Computed values

one-shot HSE06 on r2SCAN+rVV10 orbitals and geometries run on substrate-free Hf0.5Zr0.5O2 film 6 cation layers thick, cut parallel to the (101) plane of the tetragonal P42/nmc crystal, indexed on a 3.6 × 3.6 × 5.2 Å cell, Hf and Zr in alternate planes, with 2 H2O taken up on each face, doped with 1 Si for Hf per 45 Å² cell, dopants in the second cation layer at the face with the higher vacuum level before doping (remark: the same calculation in r2SCAN+rVV10 missed its lab check) finished: silicon segregation energy ΔE_seg (zero at the film center, negative = more stable) = -0.416 eV per Si